Relaxed structures from a DFT study of interstitial He at the 1/2⟨110⟩ edge dislocation in Al (Fm-3m)

They can include metastable forms and reference structures, such as a clean host or a free molecule. Learned potentials proposed many of the starting structures, and made any amorphous part.

The defect in the dipole's cell (Al744He), relaxed in PBEsol with the first 506 atoms held:
745
Lattice="44.2214 0 0 0.0733 27.8419 2.4589 0 0 9.8355" pbc="T T T"
Al 5.705 1.381 0.748
Al 17.616 1.38 0.744
Al 8.663 1.494 0.717
Al 11.652 1.538 0.703
Al 14.649 1.497 0.713
Al 41.128 0.952 0.814
Al 44.054 1.094 0.795
Al 2.763 1.239 0.775
Al 20.571 1.227 0.774
Al 29.549 7.71 0.784
Al 32.38 7.662 0.786
Al 35.214 7.672 0.785
Al 38.047 7.735 0.78
Al 26.724 7.805 0.781
Al 40.875 7.838 0.775
Al 23.913 7.932 0.781
Al 43.688 7.966 0.775
Al 2.254 8.104 0.787
Al 21.132 8.079 0.795
Al 18.395 8.247 0.841
Al 4.997 8.258 0.827
Al 7.69 8.405 0.917
Al 15.707 8.394 0.939
Al 10.361 8.413 1.019
Al 13.035 8.398 1.031
Al 7.086 3.719 1.524
Al 16.238 3.718 1.517
Al 10.112 3.793 1.476
Al 13.195 3.79 1.47
Al 39.597 3.172 1.621
Al 42.499 3.298 1.605
Al 1.188 3.435 1.587
Al 22.164 3.411 1.589
Al 4.118 3.578 1.564
Al 19.221 3.568 1.561
Al 30.992 10.008 1.591
Al 33.796 9.988 1.591
Al 36.602 10.023 1.591
Al 28.193 10.083 1.593
Al 39.405 10.11 1.591
Al 25.406 10.202 1.598
Al 42.198 10.234 1.595
Al 0.751 10.38 1.605
Al 22.637 10.352 1.61
Al 3.505 10.539 1.625
Al 19.889 10.521 1.634
Al 41.995 17.297 1.618
Al 0.529 17.454 1.637
Al 3.306 17.599 1.646
Al 20.097 17.596 1.641
Al 6.101 17.719 1.649
Al 17.312 17.719 1.646
Al 8.904 17.8 1.65
Al 11.71 17.828 1.65
Al 14.514 17.8 1.649
Al 6.241 10.697 1.658
Al 17.155 10.689 1.668
Al 8.977 10.79 1.696
Al 11.7 10.8 1.716
Al 14.421 10.78 1.704
Al 11.655 6.036 2.095
Al 8.524 6.027 2.199
Al 14.783 6.018 2.173
Al 5.454 5.922 2.335
Al 17.883 5.912 2.322
Al 32.364 5.342 2.441
Al 29.497 5.393 2.436
Al 35.23 5.352 2.439
Al 38.097 5.42 2.431
Al 26.625 5.492 2.425
Al 40.967 5.527 2.42
Al 23.745 5.62 2.411
Al 43.842 5.652 2.407
Al 2.512 5.784 2.388
Al 20.845 5.761 2.386
Al 37.968 12.394 2.403
Al 40.745 12.508 2.413
Al 24.095 12.63 2.425
Al 43.51 12.657 2.426
Al 2.047 12.819 2.445
Al 21.346 12.799 2.448
Al 1.468 26.739 2.443
Al 4.394 26.88 2.424
Al 19.069 26.879 2.423
Al 7.321 27.003 2.404
Al 16.133 27.007 2.401
Al 4.802 12.976 2.467
Al 18.598 12.964 2.473
Al 7.563 13.094 2.491
Al 10.326 13.146 2.512
Al 13.083 13.143 2.515
Al 15.841 13.085 2.497
Al 43.249 19.729 2.456
Al 1.818 19.867 2.466
Al 4.633 19.992 2.464
Al 18.784 19.995 2.46
Al 7.463 20.091 2.46
Al 10.297 20.148 2.455
Al 13.13 20.15 2.454
Al 15.961 20.096 2.456
Al 42.76 26.595 2.463
Al 22.045 1.147 3.245
Al 1.297 1.166 3.244
Al 4.233 1.311 3.221
Al 19.095 1.305 3.219
Al 7.181 1.444 3.191
Al 16.135 1.446 3.186
Al 10.153 1.526 3.166
Al 13.155 1.528 3.164
Al 30.964 7.679 3.245
Al 33.797 7.66 3.245
Al 36.631 7.697 3.241
Al 28.135 7.753 3.241
Al 39.463 7.782 3.236
Al 25.316 7.866 3.239
Al 42.284 7.9 3.233
Al 0.865 8.034 3.237
Al 22.517 8.003 3.244
Al 42.077 14.936 3.246
Al 42.591 1.023 3.263
Al 3.632 8.179 3.261
Al 19.757 8.16 3.271
Al 6.349 8.34 3.325
Al 17.047 8.333 3.343
Al 0.611 15.098 3.266
Al 20.027 15.244 3.281
Al 3.373 15.255 3.282
Al 6.145 15.385 3.292
Al 17.263 15.379 3.293
Al 8.927 15.467 3.3
Al 11.709 15.494 3.305
Al 14.488 15.464 3.302
Al 0.233 22.114 3.297
Al 3.112 22.243 3.283
Al 5.983 22.359 3.272
Al 8.851 22.444 3.263
Al 14.583 22.448 3.261
Al 17.453 22.364 3.269
Al 11.717 22.477 3.258
Al 9.027 8.428 3.433
Al 11.697 8.394 3.499
Al 14.37 8.41 3.452
Al 11.652 3.796 3.923
Al 2.65 3.506 4.036
Al 20.697 3.488 4.035
Al 17.735 3.647 4
Al 5.596 3.651 4.005
Al 8.59 3.769 3.958
Al 14.726 3.768 3.95
Al 32.394 9.991 4.05
Al 35.199 9.999 4.049
Al 38.005 10.061 4.05
Al 38.147 3.118 4.088
Al 41.047 3.233 4.072
Al 23.627 3.337 4.059
Al 43.952 3.366 4.055
Al 29.592 10.04 4.051
Al 26.798 10.138 4.054
Al 40.803 10.168 4.051
Al 24.019 10.274 4.062
Al 43.587 10.305 4.057
Al 21.261 10.434 4.079
Al 2.13 10.458 4.072
Al 4.874 10.62 4.099
Al 18.521 10.609 4.109
Al 15.787 10.747 4.146
Al 7.609 10.757 4.136
Al 43.371 17.377 4.088
Al 1.915 17.529 4.102
Al 4.702 17.663 4.107
Al 18.706 17.662 4.103
Al 7.502 17.765 4.108
Al 10.307 17.821 4.109
Al 13.113 17.821 4.108
Al 15.914 17.766 4.107
Al 42.873 24.327 4.119
Al 1.567 24.467 4.101
Al 4.472 24.598 4.084
Al 18.979 24.6 4.082
Al 7.372 24.71 4.068
Al 16.072 24.715 4.065
Al 10.271 24.779 4.057
Al 13.17 24.782 4.056
Al 10.341 10.801 4.169
Al 13.059 10.794 4.173
Al 10.096 6.039 4.586
Al 13.213 6.032 4.57
Al 6.968 5.985 4.738
Al 16.353 5.978 4.715
Al 19.376 5.836 4.822
Al 3.973 5.853 4.828
Al 11.724 27.094 4.846
Al 33.797 5.339 4.899
Al 28.062 5.438 4.89
Al 30.931 5.361 4.898
Al 36.663 5.38 4.894
Al 39.532 5.47 4.885
Al 25.187 5.554 4.878
Al 42.403 5.588 4.873
Al 1.063 5.718 4.858
Al 22.299 5.689 4.859
Al 39.358 12.445 4.867
Al 42.129 12.58 4.878
Al 0.669 12.738 4.894
Al 22.72 12.714 4.894
Al 3.424 12.899 4.914
Al 19.973 12.884 4.919
Al 6.181 13.042 4.938
Al 17.221 13.032 4.944
Al 0.419 19.799 4.922
Al 3.223 19.931 4.925
Al 6.047 20.046 4.921
Al 17.374 20.05 4.917
Al 8.88 20.126 4.916
Al 14.546 20.129 4.914
Al 11.713 20.156 4.913
Al 44.226 26.667 4.911
Al 2.931 26.811 4.892
Al 20.538 26.804 4.893
Al 5.857 26.946 4.872
Al 17.601 26.947 4.871
Al 8.787 27.05 4.854
Al 14.664 27.054 4.852
Al 8.945 13.128 4.961
Al 14.462 13.121 4.967
Al 11.705 13.151 4.976
Al 8.663 1.494 5.635
Al 11.652 1.538 5.621
Al 14.649 1.497 5.631
Al 41.128 0.952 5.732
Al 44.054 1.094 5.713
Al 2.763 1.239 5.692
Al 20.571 1.227 5.692
Al 5.705 1.381 5.666
Al 17.616 1.38 5.662
Al 29.549 7.71 5.702
Al 32.38 7.662 5.704
Al 35.214 7.672 5.702
Al 38.047 7.735 5.698
Al 26.724 7.805 5.698
Al 40.875 7.838 5.693
Al 23.913 7.932 5.698
Al 43.688 7.966 5.693
Al 2.254 8.104 5.704
Al 21.132 8.079 5.712
Al 4.997 8.258 5.745
Al 40.7 14.858 5.694
Al 43.454 15.017 5.716
Al 1.99 15.178 5.734
Al 21.405 15.164 5.73
Al 4.758 15.325 5.746
Al 18.647 15.317 5.747
Al 1.674 22.179 5.749
Al 4.548 22.304 5.736
Al 18.89 22.308 5.734
Al 7.418 22.407 5.726
Al 16.018 22.412 5.723
Al 10.284 22.468 5.719
Al 13.15 22.47 5.718
Al 18.395 8.247 5.759
Al 7.69 8.405 5.835
Al 7.536 15.433 5.756
Al 15.876 15.428 5.757
Al 10.318 15.488 5.762
Al 13.099 15.486 5.763
Al 43.008 22.048 5.767
Al 10.361 8.413 5.937
Al 13.035 8.397 5.948
Al 15.707 8.394 5.856
Al 7.086 3.719 6.442
Al 16.238 3.718 6.435
Al 10.112 3.792 6.393
Al 13.195 3.789 6.388
Al 39.597 3.172 6.539
Al 42.499 3.298 6.522
Al 1.188 3.435 6.505
Al 22.164 3.411 6.507
Al 4.118 3.578 6.481
Al 19.221 3.568 6.479
Al 30.992 10.008 6.509
Al 33.796 9.988 6.508
Al 36.602 10.023 6.508
Al 28.193 10.083 6.511
Al 39.405 10.11 6.509
Al 25.406 10.202 6.516
Al 42.198 10.234 6.512
Al 0.751 10.38 6.522
Al 22.637 10.352 6.528
Al 3.505 10.539 6.543
Al 41.995 17.297 6.536
Al 5.922 24.658 6.534
Al 17.525 24.662 6.532
Al 8.822 24.752 6.52
Al 11.72 24.79 6.514
Al 14.621 24.756 6.518
Al 19.889 10.521 6.552
Al 6.241 10.697 6.576
Al 17.155 10.689 6.586
Al 8.977 10.79 6.614
Al 11.7 10.8 6.634
Al 14.421 10.78 6.622
Al 0.529 17.454 6.555
Al 3.306 17.599 6.564
Al 20.097 17.596 6.559
Al 6.101 17.719 6.567
Al 17.312 17.719 6.564
Al 8.904 17.8 6.567
Al 11.71 17.828 6.567
Al 14.514 17.8 6.566
Al 0.112 24.398 6.568
Al 3.02 24.534 6.551
Al 11.655 6.036 7.013
Al 8.525 6.027 7.116
Al 14.782 6.018 7.09
Al 17.883 5.912 7.24
Al 38.097 5.42 7.349
Al 26.625 5.492 7.343
Al 40.967 5.527 7.338
Al 23.745 5.62 7.328
Al 43.842 5.652 7.325
Al 2.512 5.784 7.306
Al 20.845 5.761 7.304
Al 5.454 5.922 7.253
Al 37.968 12.394 7.321
Al 40.745 12.508 7.331
Al 24.095 12.63 7.343
Al 43.51 12.657 7.344
Al 4.394 26.88 7.342
Al 19.069 26.879 7.341
Al 7.321 27.003 7.321
Al 16.133 27.007 7.319
Al 10.255 27.081 7.307
Al 13.195 27.084 7.307
Al 32.364 5.342 7.358
Al 29.497 5.393 7.354
Al 35.23 5.352 7.356
Al 2.047 12.819 7.362
Al 21.346 12.799 7.365
Al 4.802 12.976 7.385
Al 18.598 12.964 7.391
Al 7.563 13.094 7.408
Al 10.326 13.146 7.43
Al 13.083 13.143 7.433
Al 15.841 13.085 7.415
Al 43.249 19.729 7.374
Al 1.818 19.867 7.383
Al 4.633 19.992 7.382
Al 18.784 19.995 7.377
Al 7.463 20.091 7.377
Al 10.297 20.148 7.373
Al 13.13 20.15 7.372
Al 15.961 20.096 7.374
Al 42.76 26.595 7.38
Al 1.468 26.739 7.361
Al 4.233 1.311 8.139
Al 19.095 1.305 8.136
Al 7.181 1.444 8.108
Al 16.135 1.446 8.104
Al 10.153 1.526 8.083
Al 13.154 1.528 8.081
Al 42.591 1.023 8.18
Al 22.045 1.147 8.163
Al 1.297 1.166 8.161
Al 30.964 7.68 8.162
Al 33.797 7.66 8.162
Al 36.631 7.697 8.159
Al 28.135 7.753 8.158
Al 39.463 7.782 8.153
Al 25.316 7.866 8.156
Al 42.284 7.9 8.15
Al 0.865 8.034 8.155
Al 22.518 8.003 8.161
Al 3.632 8.179 8.178
Al 19.757 8.159 8.188
Al 6.349 8.34 8.242
Al 42.077 14.936 8.164
Al 0.611 15.098 8.184
Al 20.027 15.244 8.198
Al 3.373 15.255 8.199
Al 6.145 15.385 8.21
Al 17.263 15.379 8.211
Al 8.927 15.467 8.218
Al 11.709 15.494 8.223
Al 14.488 15.464 8.22
Al 0.233 22.114 8.215
Al 3.112 22.243 8.201
Al 5.983 22.359 8.19
Al 8.851 22.444 8.18
Al 14.583 22.448 8.178
Al 17.453 22.364 8.187
Al 11.717 22.477 8.176
Al 17.047 8.334 8.26
Al 9.026 8.428 8.35
Al 11.697 8.394 8.416
Al 14.37 8.41 8.369
Al 11.652 3.796 8.841
Al 17.735 3.647 8.917
Al 5.597 3.651 8.922
Al 8.59 3.769 8.875
Al 14.726 3.768 8.867
Al 38.147 3.118 9.005
Al 41.047 3.233 8.989
Al 23.627 3.337 8.976
Al 43.952 3.366 8.972
Al 2.649 3.506 8.953
Al 20.697 3.488 8.953
Al 29.592 10.04 8.968
Al 32.394 9.991 8.967
Al 35.199 9.999 8.967
Al 26.798 10.138 8.971
Al 38.005 10.061 8.967
Al 40.803 10.168 8.969
Al 24.019 10.274 8.979
Al 43.587 10.305 8.975
Al 21.261 10.434 8.996
Al 2.13 10.458 8.99
Al 4.874 10.62 9.017
Al 18.522 10.609 9.026
Al 43.371 17.377 9.005
Al 1.915 17.529 9.019
Al 4.702 17.663 9.024
Al 18.706 17.662 9.021
Al 7.502 17.765 9.025
Al 10.307 17.821 9.026
Al 13.113 17.821 9.025
Al 15.914 17.766 9.024
Al 42.874 24.327 9.037
Al 1.567 24.467 9.018
Al 4.472 24.598 9.001
Al 18.979 24.6 8.999
Al 7.372 24.71 8.985
Al 16.072 24.715 8.983
Al 10.271 24.779 8.975
Al 13.17 24.782 8.974
Al 15.787 10.747 9.063
Al 7.609 10.757 9.053
Al 10.341 10.801 9.086
Al 13.059 10.794 9.09
Al 10.095 6.039 9.503
Al 13.213 6.032 9.488
Al 16.352 5.978 9.631
Al 19.376 5.836 9.739
Al 3.973 5.853 9.745
Al 6.968 5.985 9.654
Al 33.797 5.339 9.816
Al 28.062 5.438 9.807
Al 30.931 5.361 9.815
Al 36.663 5.38 9.811
Al 39.532 5.47 9.802
Al 25.187 5.554 9.795
Al 42.403 5.588 9.79
Al 1.063 5.718 9.775
Al 22.299 5.689 9.777
Al 39.358 12.445 9.784
Al 42.129 12.58 9.795
Al 0.669 12.738 9.811
Al 22.72 12.714 9.812
Al 3.424 12.899 9.832
Al 19.973 12.884 9.837
Al 0.419 19.799 9.839
Al 3.223 19.932 9.842
Al 6.047 20.046 9.838
Al 17.374 20.05 9.834
Al 8.88 20.126 9.833
Al 14.546 20.129 9.831
Al 11.713 20.156 9.83
Al 44.226 26.667 9.828
Al 2.931 26.811 9.81
Al 20.538 26.804 9.81
Al 5.857 26.946 9.79
Al 17.601 26.948 9.788
Al 8.787 27.05 9.771
Al 11.724 27.094 9.764
Al 14.664 27.054 9.77
Al 6.181 13.042 9.855
Al 17.221 13.032 9.861
Al 8.945 13.128 9.878
Al 14.462 13.122 9.884
Al 11.705 13.151 9.893
Al 40.7 14.858 10.611
Al 43.454 15.017 10.633
Al 21.405 15.164 10.648
Al 7.418 22.407 10.643
Al 16.018 22.412 10.64
Al 10.284 22.468 10.636
Al 13.15 22.47 10.635
Al 1.99 15.178 10.651
Al 4.758 15.325 10.664
Al 18.647 15.317 10.664
Al 7.536 15.433 10.673
Al 15.876 15.428 10.674
Al 10.318 15.488 10.68
Al 13.099 15.486 10.681
Al 43.008 22.048 10.684
Al 1.674 22.179 10.666
Al 4.548 22.304 10.654
Al 18.89 22.308 10.651
Al 17.525 24.662 11.449
Al 8.822 24.751 11.437
Al 11.72 24.79 11.431
Al 14.621 24.756 11.435
Al 0.112 24.398 11.485
Al 3.02 24.534 11.468
Al 5.922 24.658 11.452
Al 10.255 27.081 12.225
Al 13.195 27.084 12.224
Al 32.337 0.701 0.844
Al 29.409 0.772 0.816
Al 38.215 0.842 0.836
Al 26.464 0.921 0.796
Al 23.516 1.077 0.789
Al 35.286 0.757 0.851
Al 30.901 3.041 1.632
Al 33.795 3.022 1.64
Al 28.004 3.133 1.617
Al 36.698 3.081 1.635
Al 25.089 3.268 1.604
Al 31.071 17.001 1.551
Al 33.799 16.987 1.552
Al 36.527 17.015 1.585
Al 28.336 17.118 1.564
Al 39.259 17.138 1.606
Al 25.603 17.272 1.594
Al 22.857 17.437 1.619
He 31.386 21.778 1.971
Al 35.146 19.348 2.344
Al 29.792 19.396 2.311
Al 32.495 19.352 2.321
Al 32.403 12.319 2.399
Al 35.187 12.326 2.403
Al 29.624 12.375 2.402
Al 26.853 12.482 2.41
Al 37.805 19.425 2.402
Al 27.088 19.546 2.388
Al 40.502 19.577 2.443
Al 24.349 19.711 2.423
Al 21.58 19.86 2.449
Al 24.94 26.589 2.441
Al 22 26.736 2.437
Al 30.91 26.253 2.49
Al 33.942 26.29 2.544
Al 27.912 26.415 2.453
Al 36.903 26.362 2.526
Al 39.84 26.465 2.494
Al 31.036 14.678 3.207
Al 33.794 14.651 3.202
Al 36.562 14.682 3.217
Al 28.279 14.772 3.217
Al 39.323 14.788 3.23
Al 25.526 14.912 3.234
Al 26.006 21.965 3.234
Al 30.872 0.72 3.287
Al 33.797 0.706 3.303
Al 27.942 0.835 3.261
Al 36.754 0.795 3.306
Al 39.676 0.896 3.285
Al 24.989 1.001 3.252
Al 22.779 15.077 3.259
Al 28.932 21.791 3.31
Al 41.574 21.978 3.327
Al 23.155 22.11 3.267
Al 20.307 22.244 3.273
Al 38.654 21.852 3.404
Al 35.673 21.764 3.571
Al 32.773 21.716 3.846
Al 32.433 17.001 4.012
Al 35.164 16.98 4.028
Al 29.708 17.063 4.016
Al 26.973 17.193 4.039
Al 32.347 3.019 4.096
Al 35.243 3.039 4.096
Al 29.455 3.078 4.083
Al 26.549 3.196 4.067
Al 37.895 17.067 4.055
Al 40.625 17.216 4.073
Al 24.231 17.353 4.064
Al 21.477 17.517 4.089
Al 30.871 23.887 4.12
Al 27.739 24.169 4.094
Al 24.793 24.325 4.085
Al 21.876 24.467 4.086
Al 37.03 24.085 4.211
Al 39.964 24.196 4.156
Al 34.077 24.044 4.274
Al 31.14 19.424 4.721
Al 33.825 19.326 4.805
Al 36.474 19.365 4.832
Al 28.456 19.467 4.824
Al 31.013 12.339 4.86
Al 33.796 12.316 4.86
Al 36.579 12.35 4.863
Al 28.237 12.424 4.863
Al 25.472 12.553 4.875
Al 39.147 19.5 4.886
Al 25.726 19.631 4.86
Al 41.87 19.653 4.912
Al 22.972 19.788 4.898
Al 20.182 19.927 4.912
Al 29.423 26.308 4.906
Al 26.418 26.505 4.906
Al 41.305 26.531 4.937
Al 23.468 26.661 4.896
Al 32.392 26.215 4.966
Al 35.433 26.325 5.008
Al 38.373 26.409 4.97
Al 27.418 21.887 5.638
Al 29.405 0.772 5.734
Al 26.464 0.918 5.713
Al 23.516 1.077 5.707
Al 29.657 14.719 5.67
Al 32.416 14.653 5.661
Al 35.177 14.656 5.669
Al 37.943 14.728 5.683
Al 26.9 14.834 5.683
Al 24.153 14.992 5.705
Al 24.585 22.041 5.71
Al 21.73 22.177 5.726
Al 32.336 0.702 5.755
Al 35.274 0.741 5.761
Al 38.213 0.839 5.755
Al 40.115 21.914 5.817
Al 37.142 21.795 5.945
Al 30.81 21.774 6.013
Al 34.073 21.735 6.218
Al 30.902 3.039 6.549
Al 28.003 3.133 6.533
Al 25.09 3.267 6.52
Al 31.075 17.028 6.463
Al 33.796 16.982 6.482
Al 36.528 17.012 6.501
Al 28.337 17.113 6.486
Al 39.259 17.138 6.524
Al 25.601 17.27 6.508
Al 22.857 17.438 6.537
Al 29.28 24.062 6.532
Al 23.329 24.397 6.543
Al 20.425 24.537 6.545
Al 33.795 3.021 6.556
Al 36.697 3.077 6.551
Al 38.493 24.129 6.638
Al 26.26 24.25 6.553
Al 41.423 24.261 6.595
Al 32.411 23.958 6.684
Al 35.533 24.034 6.705
Al 29.805 19.392 7.245
Al 32.461 19.42 7.207
Al 32.403 12.32 7.318
Al 35.188 12.325 7.321
Al 29.624 12.375 7.319
Al 26.853 12.482 7.327
Al 35.138 19.34 7.262
Al 37.802 19.423 7.321
Al 27.089 19.549 7.288
Al 24.355 19.713 7.342
Al 40.5 19.578 7.361
Al 21.581 19.859 7.364
Al 30.897 26.259 7.405
Al 33.907 26.255 7.444
Al 27.912 26.406 7.365
Al 36.902 26.354 7.448
Al 39.837 26.464 7.41
Al 24.939 26.585 7.358
Al 22.001 26.735 7.355
Al 28.762 21.795 7.973
Al 33.797 14.646 8.123
Al 31.036 14.679 8.121
Al 36.561 14.686 8.136
Al 28.276 14.766 8.134
Al 39.323 14.787 8.147
Al 30.873 0.722 8.207
Al 33.807 0.711 8.22
Al 27.936 0.844 8.181
Al 36.744 0.786 8.216
Al 39.674 0.895 8.203
Al 24.99 1 8.167
Al 25.524 14.907 8.152
Al 22.778 15.076 8.176
Al 25.976 21.966 8.156
Al 41.573 21.978 8.244
Al 23.144 22.109 8.176
Al 20.306 22.245 8.189
Al 38.644 21.85 8.324
Al 35.621 21.753 8.514
Al 32.383 21.752 8.653
Al 32.441 16.999 8.922
Al 35.16 16.994 8.95
Al 29.703 17.051 8.935
Al 32.349 3.018 9.015
Al 35.246 3.043 9.015
Al 29.455 3.079 9.002
Al 26.547 3.198 8.985
Al 37.893 17.067 8.973
Al 26.963 17.183 8.953
Al 40.625 17.217 8.99
Al 24.228 17.351 8.982
Al 21.476 17.515 9.006
Al 27.755 24.15 9.022
Al 24.784 24.328 9.006
Al 21.876 24.468 9.004
Al 30.821 23.997 9.092
Al 33.982 23.983 9.136
Al 37.017 24.077 9.125
Al 39.962 24.194 9.072
Al 31.147 19.35 9.698
Al 28.421 19.448 9.708
Al 33.8 19.401 9.683
Al 36.465 19.362 9.75
Al 31.013 12.341 9.777
Al 33.795 12.314 9.779
Al 28.237 12.421 9.782
Al 36.58 12.351 9.781
Al 25.472 12.552 9.793
Al 39.145 19.499 9.803
Al 25.712 19.625 9.78
Al 41.869 19.653 9.829
Al 22.962 19.784 9.812
Al 20.181 19.927 9.831
Al 29.403 26.323 9.849
Al 26.423 26.501 9.818
Al 23.47 26.662 9.815
Al 32.407 26.244 9.885
Al 35.41 26.302 9.904
Al 38.374 26.407 9.887
Al 41.303 26.53 9.854
Al 29.967 21.687 10.297
Al 29.654 14.716 10.586
Al 32.417 14.652 10.577
Al 35.18 14.657 10.586
Al 37.944 14.728 10.6
Al 26.899 14.834 10.603
Al 24.152 14.991 10.623
Al 27.318 21.867 10.621
Al 24.542 22.039 10.631
Al 21.723 22.179 10.647
Al 40.117 21.914 10.733
Al 37.155 21.796 10.854
Al 34.132 21.762 11.033
Al 29.28 24.051 11.516
Al 26.257 24.257 11.466
Al 41.424 24.261 11.511
Al 23.326 24.402 11.465
Al 20.424 24.538 11.463
Al 32.554 24.037 11.61
Al 35.553 24.055 11.602
Al 38.499 24.132 11.556
